DFT results

LAK ΔSCF on r2SCAN geometries predicts that an O atom (of a hydroxyl; neighbours In at 2.19 Å (which has 5 O), In at 2.30 Å (6 O); H at 0.970 Å; 0.97 Å from the defect) at interstitial H (charge -1; as a hydroxyl; nearest metals In at 2.5 Å, In at 2.7 Å, Ga at 2.9 Å, In at 3.0 Å and Ga at 3.0 Å) in amorphous InGaZnO4 of low density (5.53 g/cm³) (remark: a learned potential made the glass; it may ionize in a larger cell; metals trap two of the electrons, and in HSE06 such forms are almost never as stable as charge +1; without the cell's charged background, about 0.2 eV higher per unit of positive charge) has an O 1s binding energy relative to the average for oxygen in the defect-free film of 0.71 eV.